* trigonal In₂Ga₆Te₃Se₅ in #156, shear strain of +1.2% between the [11̄00] and [0001] directions: r2SCAN+D3(BJ) energy relative to the unstrained cell 0.115 meV/atom, shear stress 0.104 GPa
* CsNbO3 in Amm2: GW (G0W0 from PBE) calculated smallest direct gap 6.391 eV
* monoclinic Na₂H₂OS in #6: GGA-PBE electron effective mass 0.39 electron masses
* rhombohedral Fe₂S₃ in #167, +1.6% (0001) biaxial strain, out-of-plane dimension fixed: GGA-PBE calculated band gap 0.0 eV
* tetragonal Ca₄AsI₅ in #139: PBE+D3(BJ) calculated smallest direct gap 1.914 eV
* NbVS4 in P-6m2: PBE+D3(BJ) lattice constant a 3.232 Å, lattice constant c 11.72 Å, density 4.262 g/cm³, mean distance to the nearest neighbour 2.411 Å
* trigonal HgZnS₂ in #156, under 2 GPa: GGA-PBEsol electron effective mass 0.07 electron masses
* tetragonal BaMnPb₂ in #139: GGA-PBEsol density 8.131 g/cm³, mean distance to the nearest neighbour 3.054 Å, lattice constant a 4.567 Å, lattice constant c 23.76 Å, mean distance from the Pb site to its 4 nearest neighbours 2.980 Å
* cubic Zn₄TeSe₃ in #215, under 4 GPa: PET-OMat-S+D3(BJ) (machine-learned potential) volume 23 Å³ per atom
* SnSb₂Te₄, two-dimensional structure: PET-MAD-S 1.6 (machine-learned potential) mean in-plane Young's modulus of the sheet 52.10 N/m
* monoclinic Sc₃In₂N₅ in #12: MACE-MPA-0 (machine-learned potential) (remark: without LO-TO splitting) highest zone-center phonon 542 cm⁻¹
* Ge2ZrTiO6 in P4mm: GGA-PBEsol volume 13 Å³ per atom
* AgBr in Fm-3m, on the lattice of AgCl: PBE+D3 (remark: without LO-TO splitting) highest zone-center phonon 117 cm⁻¹; vs measured: unstrained AgBr (rock-salt, Fm-3m): zone-centre TO phonon 79.6 cm⁻¹
* monoclinic SnPbSeTe in #6: r2SCAN+rVV10 (remark: doubtful: the gap is so narrow that the bands may be crossed or inverted) calculated band gap 0.1 eV
* AlB2-type TiB₂, -3% (112̄0) biaxial strain, out-of-plane dimension fixed: SevenNet-0 (machine-learned potential) energy relative to the unstrained cell 29.61 meV/atom, mean in-plane stress, positive in tension -19.50 GPa
* Pd in Fm-3m: AM05 density of states within about 0.2 eV of the Fermi level 2.141 states/eV per atom, mean Fermi velocity 2.965 10⁵ m/s
* orthorhombic Al₂B₂N₃As in #25: PBE+D3 formation energy -0.4 eV per atom
* trigonal YAl₅N₆ in #156, ε_biax = +4.5% in the (112̄0) plane: GGA-PBE (remark: doubtful) hole mass (harmonic mean over directions) 0.813 m_e
* cubic RuCu₂Al in #216: revPBE volume 13 Å³ per atom
* cubic Co₂P in #225: GGA-PBEsol (remark: without LO-TO splitting) highest zone-center phonon 418 cm⁻¹
* tetragonal RuCo₂Ni₂Si₁₀ in #107: GGA-PBE density of states within about 0.4 eV of the Fermi level 0.289 states/eV per atom
* Dy2IrNi in Fm-3m, +1.5% uniaxial strain along [001]: GGA-PBEsol (remark: doubtful: the cells may be in different spin or electronic states, so their differences needn't come from the stated change) density of states within about 0.2 eV of the Fermi level 3.200 states/eV per atom, mean Fermi velocity 1.057 10⁵ m/s, spin polarisation near the Fermi level -85.55 %, energy relative to the unstrained cell -29.59 meV/atom, uniaxial stress, positive in tension 0.622 GPa
* orthorhombic Ru₂Rh in #63, ε_biax = -1% in the (100) plane: PET-OMAD-S (machine-learned potential) volume 13 Å³ per atom
* trigonal CdSiMoO₆ in #149, uniaxial strain ε = +3.6% along [11̄00]: GW (G0W0 from PBE) calculated band gap 3.1 eV